Formula & Symmetry & Method & Remark & Enthalpy of formation [eV/atom] \\
\hline
Li5Al4 & P-3m1 & r2SCAN meta-GGA & doubtful: it includes the strain energy of another functional's geometry & -0.20 \\
trigonal Na$_{2}$LiGa$_{3}$S$_{3}$Se$_{3}$ & P31m & DFT (PBE) & - & -0.78 \\
In2AlPAs2 & Cm & DFT-LDA & - & -0.31 \\
monoclinic Os$_{3}$RuP$_{8}$ & C2/m & DFT (PBE) & doubtful: it includes the strain energy of another functional's geometry & -0.55 \\
hexagonal MoPb$_{2}$ & P6$_{2}$22 & r2SCAN meta-GGA & - & 0.70 \\
KAlGeO4 & P31c & MACE-MPA-0+D3(BJ) (machine-learned potential) & - & -2.47 \\
monoclinic BaSrTi$_{2}$O$_{6}$ & Cm & revPBE & doubtful: it includes the strain energy of another functional's geometry & -2.89 \\
rhombohedral NbMn & R$\bar{3}$m & DFT (PBE) & - & 0.28 \\